Calculated properties

We ran hybrid DFT (HSE06) on the (0001) surface plane of BiYO3 in R-3 (4.9 Å slab) and found that its E_vac − E_VBM is 3.7 eV.

We ran r2SCAN+rVV10 on the neutral arsenic self-interstitial (As_i) in Sr2AsCl in R-3m (calculated in a cell of 28 atoms) and found that its total magnetization of the cell is 1 Bohr magnetons and its maximum site-projected spin moment is 0.193 Bohr magnetons.

We ran hybrid DFT (HSE06) on a neutral ruthenium vacancy defect (Vac_Ru) in Ru2ScGe2 in I4/mmm (calculated in a cell of 25 atoms) and found that its density of states within about 0.4 eV of the Fermi energy is 0.409 states/eV per atom.

When a (001) film of PbF3 (about 9 Å thick) is calculated with DFT-PBEsol, the E_vac − E_VBM is 8.3 eV.

When the (010) surface plane of Bi2Rh2Y in Pmmn (4.7 Å slab) is calculated with hybrid DFT (HSE06), the work function is 3.4 eV.

When a lead-for-gallium substitution (Pb_Ga) (next to 6 Ga and 6 V) in Ga2MnV3C2 in P3m1 (Pb doping level: 25%) is calculated with DFT-PBEsol, the spin polarization P close to the Fermi level is 5.34 %.

We ran r2SCAN+D4 on a neutral arsenic vacancy defect (Vac_As) (site 6 of 6) in Al7As6Sb in R3m (42-atom cell, chemical potentials of the pure elements) (remark: doubtful: it includes the strain energy of another functional's geometry) and found that its ΔEf is 4.4 eV.

We ran DFT (r2SCAN) on neutral palladium on the scandium site (Pd_Sc) (site 1 of 3) in Ni4PdSc5 in P4/mmm (40-atom cell, chemical potentials of the pure elements) and found that its ΔEf is 0.5 eV.

When the (11-20) surface plane of SnCa2Te3 in P-3m1 (11.1 Å slab) is calculated with hybrid DFT (HSE06), the surface energy σ is 0.5 J m-2.

We ran DFT (r2SCAN) on an iron-for-copper substitution (Fe_Cu) (site 1 of 2) in Cu4Ag3 in R3 (1 out of 16) and found that its cell parameter a is 7.172 Å, its unit cell dimension c is 6.646 Å, its ⟨d⟩ from the doped site to its 12 NNs is 2.708 Å and its change in average atomic volume is 0.385 %.

We ran hybrid DFT (HSE06) on the (11-20) surface of CsSrBr3 in R3c (4.2 Å film) and found that its calculated smallest valence-to-conduction band gap at the same k-point is 5.000 eV.

When a neutral oxygen vacancy defect (Vac_O) (site 7 of 7) in CuGd2S2Te2O14 in P-1 (calculated in a cell of 42 atoms) is calculated with DD-RSH-CAM (remark: doubtful), the calculated largest Eg near the Fermi energy is 6.462 eV.